DFT results

## amorphous SiO2 with a methylated surface, used as a model of SiOCH, having 2.8 Si-CH3 and 1.4 OH per square nanometer, reaction O-[C3H9Si]* + HfCl4 → O-HfCl3* + [C3H9Si]Cl at a full inhibitor layer of (dimethylamino)trimethylsilane (bound by SiMe3(NMe2) + H* → SiC3H9* + C2H7N; 0.7 per nm²), supercell area of 1.45 nm²
optB88-vdW//r²SCAN+rVV10 results
remark: not checked against measurements; one patch of a glass that a learned potential made; the slab may have a lower form
transition-state energy (relative to the separated reactants): 0.81 eV
activation barrier (from the adsorbed state): 1.42 eV
reaction energy (from the separated reactants to the adsorbed products): -0.65 eV
reaction energy (from the separated reactants to the separated products): 0.02 eV

## amorphous Si3N4 with 4.3×10¹⁴ cm⁻² NH2 and 4.3×10¹⁴ cm⁻² NH, reaction [C2H3O2]* + RuCpEt(CO)2 → [C2H3O2]Ru(C5H5)Et(CO)* + CO (RuCpEt(CO)2 = dicarbonyl(cyclopentadienyl)(ethyl)ruthenium) at a full inhibitor layer of acetic acid (bound by AcOH + NH2* → C2H3O2* + NH3; 4.3 per nm²), less one molecule per cell,, supercell area of 1.16 nm²
rev-vdW-DF2//r²SCAN+rVV10 results
remark: not checked against measurements; an unconfirmed saddle; its edge-sharing tetrahedra may be unusually reactive; one patch of a glass that a learned potential made; the slab has a lower form
transition-state energy (relative to the separated reactants): 1.79 eV
activation barrier (from the adsorbed state): 2.51 eV